{"formula": "KCrBr3", "sg": "Pnma, No. 62", "xc": "HSE06", "net spin moment [μB/atom]": 0.8}
{"formula": "CaAlSiH", "sg": "P3m1, No. 156", "xc": "HSE06", "theoretical lowest direct bandgap [eV]": 1.69}
{"formula": "M-type LuTaO4", "sg": "C2/c", "xc": "r2SCAN", "formation energy [eV per atom]": -3.5}
{"formula": "LuIrBe", "sg": "P63/mmc, No. 194", "xc": "PBEsol, Reuss's bound at 300 K", "Reuss-averaged bulk modulus at 300 K (PBEsol) [GPa]": 122.1}
{"formula": "CsHgClF2", "sg": "P4/mmm", "xc": "r2SCAN+rVV10", "formation energy [eV per atom]": -1.9}
{"formula": "LiSrNb2O6F", "sg": "I-4m2", "xc": "HSE06", "theoretical E_gap [eV]": 3.4}
{"formula": "LiCu3S2", "sg": "C2/m, No. 12", "case": "nonmagnetic calculation", "xc": "r2SCAN+rVV10", "formation energy [eV per atom]": -0.5}
{"formula": "CdInAlTe4", "sg": "Pc", "xc": "r2SCAN", "formation energy [eV per atom]": -0.5}